Calculated properties

According to LAK on r2SCAN geometries, a Zn atom (bonded to 4 O; 3.30 Å from the defect) at an O vacancy holding one H (charge -1; as H on metal; the missing O was bonded to 1 In and 2 Zn; nearest metals Zn at 1.9 Å, In at 2.2 Å, Zn at 2.4 Å, Ga at 3.0 Å and Zn at 3.5 Å) in amorphous-phase InGaZnO4 (remark: such values missed their lab check; a learned potential made the glass; metals trap two of the electrons, and in HSE06 such forms are almost never as stable as charge +1) has a C_Q (e²qQ/h) of ⁶⁷Zn of -15.2 MHz.